Simulation summary

the reaction HN(CH3)2* → CH3NHCH2* + H* on Si-terminated CoSi2(111) by optB88-vdW//rev-vdW-DF2 (remark: not checked against measurements) → reaction energy E_rxn, non-interacting separate adsorbates 0.50 eV
amorphous Si3N4 with 4.3 NH2 and 4.3 NH per nm², reaction N-H* + Si2H6 → N-SiH3* + SiH4, 1.16 nm² cell by ωB97M-V//r2SCAN+rVV10 (remark: not checked against measurements; its edge-sharing tetrahedra may be unusually reactive; one patch of a glass that a learned potential made; the slab has a lower form) → reaction energy from the separated reactants to the adsorbed products -1.12 eV, ΔE_r for non-interacting reactants going to non-interacting products -0.85 eV, energy cost of desorbing the volatile by-product 0.27 eV
amorphous SiCN:H dielectric whose H atomic fraction is 39% (represented by Si36N22C28H54), reaction Si-H + H2S → Si-SH + H2 of one molecule with one Si-H bond, at one 1.49 Å bond picked as typical, with the attacked Si bonded to H at 1.49, N at 1.73, N at 1.78 and C at 1.95 Å, and the leaving H to 1 Si by PBE0-D3(BJ) on r2SCAN+rVV10 geometries (remark: the same calculation in r2SCAN+rVV10 missed its lab check on reaction energies; the glass is a bond-switching model) → reaction energy ΔE (from the isolated molecule and bare glass, byproduct released as gas, negative if favorable) -0.15 eV
otherwise clean Si(001)-2×1, strained by +3.0% in its plane, reaction Cl* + H* → HCl(g) (recombinative desorption) at neighbouring atoms of two dimers in one row (Si-Cl and Si-H), 2.51 nm² cell by r2SCAN+rVV10 (remark: not checked against measurements; a bare dimer is flat rather than buckled in some state; on this stretched face a flat dimer may be lower) → energy of reaction to the separated products 2.87 eV, pre-desorption reaction energy (to adsorbed products) 2.55 eV, energy needed to release the adsorbed product into the gas phase 0.32 eV
conversion of adsorbed TaI5 and adsorbed SiH3 into adsorbed TaI4 and adsorbed SiH3I on Si-terminated TaSi2(10-12) by optB88-vdW//rev-vdW-DF2 (remark: this method puts whole depositions too far uphill) → reaction energy E_rxn, non-interacting separate adsorbates 0.10 eV
a-Al2O3 (7.2 OH/nm²), reaction Hf(MeCp)2Me2 → Hf(MeCp)2Me* + Me* (Hf(MeCp)2Me2 = dimethylbis(methylcyclopentadienyl)hafnium), 2.22 nm² cell by ωB97M-V//r2SCAN+rVV10 (remark: not checked against measurements; one patch of a glass that a learned potential made; the slab has a lower form) → ΔE_rxn (separated reactants → adsorbed products, surface annealed) -0.55 eV
reaction Ti(CH3CH(CH3)O)2(NH3)* → Ti(CH3CH(CH3)O)(NH3)* + CH3CH(CH3)O* on N/Ti-terminated TiN(100) by rev-vdW-DF2 (remark: this method puts whole depositions too far uphill) → reaction energy E_rxn, non-interacting separate adsorbates 1.45 eV
the reaction CHCCHCH(C)O* → CHCCH* + CCHO* on Mo(111) by RPBE//rev-vdW-DF2 (remark: not checked against measurements) → reaction energy E_rxn, non-interacting separate adsorbates -0.76 eV
the reaction NH2* + O* → NH* + OH* on Si-terminated C49-TiSi2(021) (axes a < c < b) by r2SCAN+rVV10//rev-vdW-DF2 (remark: not checked against measurements) → reaction energy E_rxn, non-interacting separate adsorbates 0.50 eV
*NH2NH → *NHNH + *H over Ru(10-15) by r2SCAN+rVV10//rev-vdW-DF2 (remark: not checked against measurements) → reaction energy E_rxn, non-interacting separate adsorbates -0.61 eV
the reaction CH3C(CH2)(CH3)N* → CH3C(CH3)N* + CH2* on W(110) by RPBE//rev-vdW-DF2 (remark: not checked against measurements) → reaction energy E_rxn, non-interacting separate adsorbates -0.37 eV
elementary step Si2H6* → SiH3SiH2* + H* on the Si termination of tetragonal MoSi2(112) at 12.1 nm⁻² O precoverage, 1.24 nm² cell by rev-vdW-DF2 (remark: not checked against measurements; the surface itself rearranges; the layer has a lower arrangement that the search missed; may include a further rebuilding of the surface) → reaction energy E_rxn, non-interacting separate adsorbates -0.21 eV